Calculated properties

compound, symmetry, method, result
Rb2Fe(SO4)2·6H2O Tutton salt, -, r2SCAN+U, field gradient Vzz (Rb) -1.55 ×10²¹ V/m²; field gradient's asymmetry (Rb) 0.89; quadrupole coupling size (Rb) 5.00 MHz; highest NQR line (Rb) 2.81 MHz; field gradient Vzz (Fe) 17.4 ×10²¹ V/m²; field gradient's asymmetry (Fe) 0.25
SrNpAs2, R-3m, r2SCAN+rVV10, field gradient Vzz (Sr) -2.24 ×10²¹ V/m²; field gradient's asymmetry (Sr) 0.00; quadrupole coupling size (Sr) 16.5 MHz; highest NQR line (Sr) 2.76 MHz; field gradient Vzz (As) -1.94 ×10²¹ V/m²; field gradient's asymmetry (As) 0.00
Y2Zn3Ge, "Pmm2, orthorhombic", r2SCAN, field gradient Vzz (Ge) -4.90 ×10²¹ V/m²; field gradient's asymmetry (Ge) 0.07; quadrupole coupling size (Ge) 23.2 MHz; highest NQR line (Ge) 3.87 MHz
CsHBr2, "I4/mcm, tetragonal", r2SCAN+rVV10, field gradient Vzz (Cs) 0.56 ×10²¹ V/m²; field gradient's asymmetry (Cs) 0.00; quadrupole coupling size (Cs) 0.046 MHz; highest NQR line (Cs) 0.010 MHz; field gradient Vzz (H) 0.50 ×10²¹ V/m²; field gradient's asymmetry (H) 0.00